Computed values

Crystal, Space group, System, Theory, net spin moment [Bohr magnetons per atom]
TaCoAl2, Fmmm, uniaxial strain ε = +1.6% along [010], LDA, 0.00
Fe3Co2, Fmmm, (001)-plane biaxial strain: +2.25%, PBEsol, 2.18